DFT results

formula; symmetry; system; theory; remark; work function [eV]
TiNb2Ru3; P-3m1; (10-10) surface, 15.2 Å film; vdW-DF3-opt2; doubtful: the cells may differ in a second way, such as a distortion that only some of them made, so their differences needn't come from the stated change; 4.12
Zr4CoPt; I422; (100) surface, 9.7 Å film; r²SCAN; -; 2.81
Pd2Ni6N; Fm-3m; (111) surface, 16.9 Å film; LDA; -; 5.53
W5Ag2; No. 12; (110) slab, thickness t = 8.7 Å; HSE12s; -; 4.58
eta-AuSn4; Ccce; (100) surface, 6.6 Å film; r²SCAN; -; 4.23
NiAuSnBi; P3m1; (11-20) surface, 6.3 Å film; GGA-PBEsol; -; 4.49
BaGaAl; No. 129; (100) slab, thickness t = 8.9 Å; SCAN+rVV10; -; 2.81
TaNbSn; No. 107; (100) slab, thickness t = 8.8 Å; r²SCAN; -; 3.94